Compound  Space group  Case  Theory  Remark  Result
one Ta atom on free-standing monolayer 1T-TiS2 with two S vacancies, one in each face and as close as they can be  -  -  r2SCAN+rVV10  this method missed its lab check; includes a lasting relaxation of the sheet; the empty opening is metastable  transition-state energy relative to the isolated atom, for passage through the sheet -5.19 eV; energy relative to bulk Ta at the transition state for passing through 3.12 eV; energy difference between the penetration transition state and an adatom on the pristine sheet, positive if the transition state is higher 1.32 eV
the aqueous cleavage of the Si-Si bond of Si(SiH3)2(OH)-SiH3 (a cluster model of silicon) by HF  -  4 further explicit waters, etchant at 1 mol/L, associative path  r2SCAN-D4/SMD//B3LYP-D4  this method missed its lab check; the change with temperature is unreliable  decadic logarithm of the Eyring–Polanyi rate per bond in s⁻¹ at 80 °C with etchant at 1 mol dm⁻³ -2.2
reaction SeOCl<sub>2</sub>(g) + e⁻ → SeOCl⁺(g) + Cl(g) + 2e⁻  -  -  CCSD(T)//ωB97X-D3(BJ)  not checked against measurements  thermodynamic threshold (T = 0 K) 11.60 eV
TaN(001)/a-Al<sub>2</sub>O<sub>3</sub>/TaN(001) stack with 4.8 additional O atoms per nm²  -  interface 2  r2SCAN  one small model of the interface; the same calculation in HSE06 failed its lab check on electron barriers  hole injection barrier from the electrode Fermi level into the oxide valence band 2.60 eV
otherwise Cl-covered Si(001)-2×1  -  reaction SiH3CH3(g) → SiH3* + CH3* (dissociative adsorption) at the two atoms of one dimer (bare Si and bare Si), 2.36 nm² cell  rev-vdW-DF2//r2SCAN+rVV10  not checked against measurements  ΔE<sub>ads</sub> of the pre-reaction complex (negative when bound) -0.73 eV; final-state energy referenced to the separated reactants -2.37 eV
reaction SiH(NH<sub>2</sub>)(g) + e⁻ → Si(NH<sub>2</sub>)⁺(g) + H(g) + 2e⁻  -  -  CCSD(T)//ωB97X-D3(BJ)  not checked against measurements  thermodynamic threshold (T = 0 K) 10.03 eV
amorphous In-Ga oxide (In:Ga = 1:5)  -  O vacancy holding one H (charge 0; as H on metal; the missing O was bonded to 3 Ga; nearest metals Ga at 1.9 Å, Ga at 1.9 Å, Ga at 2.0 Å, Ga at 3.1 Å and Ga at 3.6 Å)  HSE06  not checked against measurements; a learned potential made the glass  E<sub>q</sub> − ½(E_(q−1) + E_(q+1)) (> 0: charge state q never stable) 0.74 eV
second intermediate in the aqueous cleavage of the Si-N bond of Si(NHSiH3)2F-NHSiH3 (a cluster model of silicon nitride) by HF2⁻ with NH4⁺  -  3 further explicit waters, etchant at 1 mol/L, its parts already together, associative path; at this point: adduct  B3LYP-D4/C-PCM  -  silicon–nitrogen separation along the bond to the leaving group 1.859 Å
gas-phase dissociative ionization e⁻ + AlH(NMe2) → Al(NMe2)⁺ + H + 2 e⁻  -  -  PBE0-D3(BJ)//ωB97X-D3(BJ)  not checked against measurements  thermodynamic threshold (T = 0 K) 9.50 eV
B2 RuGa  Pm-3m  r2SCAN structure  r2SCAN + spin-orbit coupling + Boltzmann transport with a constant mean free path  not checked against measurements  three-axis-averaged transverse orbital Δρ/ρ(0) at Bℓ = 100 T nm (ℓ the mean free path) 0.25 %; three-axis-averaged transverse orbital Δρ/ρ(0) at Bℓ = 1000 T nm (ℓ the mean free path) 12 %; three-axis-averaged longitudinal orbital magnetoresistance at Bλ = 100 T·nm 0.043 %; three-axis-averaged longitudinal orbital magnetoresistance at Bλ = 1000 T·nm 1.5 %
initially unpassivated aluminum (110) surface with oxygen adsorbed to an areal density of 17.8 atoms/nm²  -  0.90 nm² cell  r2SCAN+rVV10  a rebuilt layer, which a real surface needn't reach  number of back bonds broken in the simulation cell 41
Si(001)-(2×1):H  -  reaction C (second layer) + Si (top layer) → C (top layer) + Si (second layer) (direct exchange between the top two layers; the two bonded atoms swap places directly, with no adatom or vacancy to help), 2.36 nm² cell  transition-state theory on RPBE//r2SCAN+rVV10  not checked against measurements; a spin crossing wasn't calculated; a structure isn't fully relaxed; its electronic state is in doubt  log10 of k in 1/s for the activated step at a temperature of 400 °C -7.5; log10 of k in 1/s for the activated step at a temperature of 600 °C -2.6; log10 of k in 1/s for the activated step at a temperature of 800 °C 0.4; log10 of k in 1/s for the activated step at a temperature of 1000 °C 2.5
acetic acid adsorbed on Si0.5Ge0.5(100), with OH on each dimer's Si and H on its Ge, on alternate sides of the row  -  coverage 0.82 per nm², intact  HSE06-D3//r2SCAN+rVV10  not checked against measurements; one random arrangement of the alloy; at best metastable, as a reacted form is lower in r2SCAN+rVV10  adsorption energy (negative if bound) -0.89 eV
an O vacancy near the interface of amorphous Al2O3 on amorphous InGa3Zn2O8  -  1.9 Å into the amorphous Al2O3 from interface 2, at a site bonded to 2 Al  HSE06  one site in one model; one charge is only metastable; not converged with the cell's size; a lower structure may be missing; this method missed its lab check  (+2/0) charge transition level above the VBM of amorphous Al<sub>2</sub>O<sub>3</sub> 3.54 eV; conduction band minimum of amorphous Al<sub>2</sub>O<sub>3</sub> minus the (+2/0) charge transition level 1.90 eV
wurtzite Al<sub>0.75</sub>Sc<sub>0.25</sub>N alloyed with Y at 8.33% of the cation sites  -  (0001) film at +3% biaxial strain, one quasi-random Al32Sc12Y4N48 cell, uniform polarization reversal through the layered hexagonal structure  LDA  the same calculation in r2SCAN+rVV10 missed its lab check; real films switch at far lower fields  intrinsic switching field from the maximum slope of the energy path, forward 9.6 MV/cm; intrinsic coercive field for backward switching, from the steepest slope of the energy path 8.2 MV/cm
the reaction CH2NH* → CHNH* + H* on Mo(111)  -  -  r2SCAN+rVV10//rev-vdW-DF2  not checked against measurements  energy of reaction with all species adsorbed separately -0.14 eV
gas-phase reaction Mg(OMe)2 + H2O → Mg(OH)(OMe) + MeOH  -  -  r2SCAN-D4//PBE0-D3(BJ)  not checked against measurements; the saddle lies below the separated products; the reactants first form a complex; the barrier from the reactants' complex may be much higher  single-step enthalpy barrier at 298 K from separated reactants -93.0 kJ mol⁻¹
reaction cyclo[CH(SiCl<sub>3</sub>)CHCHCHCH]* → (Cp)* + SiCl<sub>3</sub>* on Co/Si-terminated CoSi<sub>2</sub>(110)  -  -  harmonic transition-state theory on rev-vdW-DF2  this method missed its lab check on barriers  base-10 logarithm of the forward reaction rate constant in s⁻¹ at 200 °C -2.8; base-10 logarithm of the forward reaction rate constant in s⁻¹ at 300 °C 0.3; base-10 logarithm of the forward reaction rate constant in s⁻¹ at 400 °C 2.5; log₁₀(k_−1/s⁻¹), reverse step, per site with θ = 1 for each reacting adsorbate, T = 300 °C -4.1; log10 of the fraction of gas-phase collisions with the surface that lead to reaction at 300 °C -6.0
bare W(110) slab  -  surface W atom (bonded to H and 10 W, and to C of the adsorbate; level with the adsorbate-free surface's top heavy atom) beside reacted GaEt3 (split into C4H10Ga (on W) and C2H5 (on W)), coverage 0.88 per nm²  r2SCAN on r2SCAN+rVV10 geometries  other products may be lower  net Bader charge of the tungsten atom in the ground state 0.11 e; net Bader charge of the core-ionized tungsten atom, core-hole charge included -0.47 e
gas-phase reaction SbEtCl2 → SbCl2 + Et  -  -  r2SCAN-D4//PBE0-D3(BJ)  -  bond dissociation enthalpy at 298 K 212.6 kJ mol⁻¹
reaction Ti(cyclo[CCHCHCHCH])* → Ti* + cyclo[CCHCHCHCH]* on Si-terminated TiSi(210) (axes b < c < a)  -  -  r2SCAN+rVV10//rev-vdW-DF2  the same calculation in rev-vdW-DF2 missed its lab check  forward activation barrier from the adsorbed reactant 1.60 eV
Si vacancy near the SiO<sub>2</sub>/Si<sub>0.75</sub>Ge<sub>0.25</sub>(001) interface (Si<sub>0.75</sub>Ge<sub>0.25</sub> strained to Si)  -  2.0 Å into the Si0.75Ge0.25 from interface 2, at a site bonded to 4 Si  HSE06  one site in one model; the defect moves or rebonds away from this site; this method missed its lab check  isotropic part of the 29Si hyperfine tensor at the atom with the largest spin, charge state -1 -178.8 MHz
perovskite compound NaTaO<sub>3</sub>  -  (001) film at -2% biaxial strain, space group Pnma, pseudocubic axes a ≤ b, single domain at 0 K and fixed strain  r2SCAN+rVV10 with its own Born charges and ε∞  this method missed its lab check; a very soft mode makes the permittivity uncertain normal to the film; functionals disagree over twofold along one direction; the soft mode is very sensitive to the pseudopotentials  static dielectric tensor component ε<sub>aa</sub> 59.8; static ε<sub>r</sub> along b 59.8; static dielectric constant along c 520
CH<sub>3</sub> overlayer on RhAl(110) with both Al and Rh exposed  -  1.01 nm² cell  RPBE//rev-vdW-DF2  not checked against measurements; the surface itself rearranges; a forced packing, past saturation; may be far too high, as forms that rebuild the surface were set aside  mean adsorption energy per adsorbate at 12.9 per nm² (negative values mean binding) -0.29 eV